DFT results

DD-PBE0 predicts that a single F-for-O substitution in an amorphous InGaZnO4 model obtained by cooling at 3 K ps⁻¹ (O site, original bond lengths Ga–O 1.85 Å, Zn–O 1.97 and 2.14 Å, In–O 2.21 Å) (remark: a learned potential made the glass; not checked against measurements; one site in one model) has a reaction energy of filling the O vacancy (negative if favourable) (from ½F2, charge 0 when empty and +1 when filled, Fermi level at the conduction band minimum) of -4.22 eV and a reaction energy of filling the O vacancy (negative if favourable) (from ½F2, charge +2 when empty and +1 when filled, Fermi level at the conduction band minimum) of -5.12 eV. r2SCAN+rVV10 gives the reaction MoCp2H2 → MoH(C5H5)2* + H* (MoCp2H2 = bis(cyclopentadienyl)dihydridomolybdenum) on amorphous MoO3, OH coverage 4.1 nm⁻² (native MoOx model) (in-plane cell area 1.46 nm²) (remark: not checked against measurements; one patch of a glass that a learned potential made) a reaction energy (from the separated reactants to the adsorbed products) of -0.86 eV. ωB97M-V//r2SCAN+rVV10 gives the reaction InCH3(g) + H* → InH(CH3)* (insertion in a surface bond) at a surface P atom on H-covered In0.5Ga0.5P(001)-2×2 (one H on each dimer, 1.28 nm² cell) (remark: not checked against measurements; one random arrangement of the alloy) an activation barrier (from the adsorbed state) of 1.10 eV, a transition-state energy (relative to the separated reactants) of 0.38 eV and a reverse barrier of 1.55 eV. transition-state theory on optB88-vdW//r2SCAN+rVV10 gives the reaction Ru(tmm)(CO)3 → Ru(tmm)(CO)2* + CO* (Ru(tmm)(CO)3 = tricarbonyl(trimethylenemethane)ruthenium) at a full inhibitor layer of hexafluoroacetylacetone (enol) (bound by Hhfac → C5HO2F6* + ½ H2; 2.8 per nm²) on bare TiN(100) (1.78 nm² cell, gas at 10 Pa) (remark: not checked against measurements; from a constrained structure, not a true saddle; its electronic state is in doubt; with estimated vibrations) a Arrhenius activation energy of the reaction from the adsorbed state (250 °C) of 3.81 eV, a log10 of the rate constant of the reaction from the adsorbed state in s⁻¹ (250 °C) of -25.4 and a log10 of the reaction probability per collision (250 °C) of -38.7. ωB97M-V//PBE0-D3(BJ) gives the gas-phase reaction AlI3 → AlI2 + I (remark: not checked against measurements) a reaction enthalpy at 298 K of 314.8 kJ/mol. CCSD(T)//ωB97X-D3(BJ) gives the gas-phase dissociative ionization e⁻ + LaH(OMe)2 → LaH(OMe)⁺ + OCH3 + 2 e⁻ (remark: not checked against measurements) a thermochemical threshold energy at 0 K of 9.97 eV. rev-vdW-DF2 gives the pentamolybdenum trisilicide(110) surface in I4/mcm (outer planes as cut: Si2/Mo2/Si/Mo2 at depths of 0.0/1.0/1.1/2.1 Å, axes: 9.7 × 9.7 × 4.9 Å) (remark: not checked against measurements) a surface energy (at mid-range chemical potentials) of 2.23 J/m2, a surface energy (Si-poor limit) of 2.26 J/m2 and a surface energy (Si-rich limit) of 2.19 J/m2. r2SCAN+rVV10 gives W(CO)6 adsorbed on Ru(0001) precovered with 1 ML H in fcc hollows (adsorbed as the whole molecule, 0.99 per square nanometre) a deformation energy of the surface of 0.00 eV, a deformation energy of the adsorbate of 0.01 eV, an interaction energy of the deformed adsorbate and surface of -0.49 eV and a nonlocal dispersion term of the adsorption energy of -0.42 eV. RPBE//rev-vdW-DF2 gives the reaction SiHCl* → SiH* + Cl* on Si-terminated ZrSi2(021) (axes c < a < b) (remark: not checked against measurements) a reaction energy (each species adsorbed separately) of -0.58 eV. harmonic transition-state theory on rev-vdW-DF2 gives RhO(CH2CHCH2)* dissociation into RhO* and CH2CHCH2* on Rh(111) (remark: this method missed its lab check on barriers) a log10 of the forward rate constant in s⁻¹ (200 °C) of 6.0, a log10 of the forward rate constant in s⁻¹ (300 °C) of 7.1, a log10 of the forward rate constant in s⁻¹ (400 °C) of 7.9 and a log10 of the backward rate constant in s⁻¹ (300 °C, per site at unit coverages) of 10.5. r2SCAN+rVV10 predicts that La-substituted wurtzite AlN (8.33% of all cation sites) with substitution limited to every second c-plane cation layer (Al44La4N48 cell at its equilibrium lattice parameters) has an effective coordination number of Al of 4.0, a mean bond length of Al of 1.904 Å, an effective coordination number of La of 4.2, a mean bond length of La of 2.321 Å, an effective coordination number of N of 3.7 and a mean bond length of N of 1.908 Å. r2SCAN predicts that a H interstitial neighboring the O vacancy (H_i–V_O) in monoclinic hafnium oxide in P2_1/c (charge +1, at a 3-fold site of O, C1 symmetry, local vibrational mode: the highest of 2) (remark: the H fills the vacancy) has an isotope shift of the harmonic wavenumber (D in place of the defect's H) of -381.0 cm-1 and a harmonic H/D wavenumber ratio (D in place of the defect's H) of 1.394. optB88-vdW//rev-vdW-DF2 gives dissociation of adsorbed SiHBr3 into SiHBr2* and Br* on Si-terminated t-MoSi2(112) (tetragonal) (remark: not checked against measurements) a reaction energy (each species adsorbed separately) of -1.43 eV. PBE0-D3(BJ) on r2SCAN+rVV10 geometries gives the reaction Si-O + HF → Si-F + H-O of one molecule with one Si-O bond in Al2SiO5 glass (local environment of one typical 1.64 Å bond: 4 O around the attacked Si, 1 Si and 1 Al around the departing O, with a 129° bond angle at the latter) (remark: a learned potential made the glass; the molecule splits at another bond first) a computed gap of the cell at Γ (in the product) of 6.43 eV. r2SCAN+rVV10 predicts that the etch step F2(g) → 2 F (together on a further Si), with the surface's Ge-Si and Si-F parted (the first reaction of F2 near the Ge-Si back bond of (*Si)GeF3; once the site has reacted with 2 F2) on Si0.5Ge0.5(100)-(2×1), with one F on each dimer atom (at a site where one Si atom starts bonded to Si at 2.35, Si at 2.37, Si at 2.37, Ge at 2.38 Å, 1.22 nm² cell) (remark: this method missed its lab check on barriers; another bond may react more easily; no saddle was found; one random arrangement of the alloy) has an activation barrier (from the start of the path) of 0.00 eV. LAK on r2SCAN geometries predicts that an In atom (bonded to 6 O; 3.99 Å from the defect) at interstitial H (charge -1; as a hydroxyl; nearest metals In at 2.7 Å, In at 2.8 Å, In at 2.8 Å, In at 2.8 Å and In at 2.9 Å) in amorphous indium zinc oxide with an atomic In:Zn ratio of 5:1 (remark: such values missed their lab check, which had only other elements; a learned potential made the glass; metals trap two of the electrons, and in HSE06 such forms are almost never as stable as charge +1; includes a lasting rearrangement of the glass) has a quadrupole coupling C_Q of ¹¹⁵In of -172 MHz.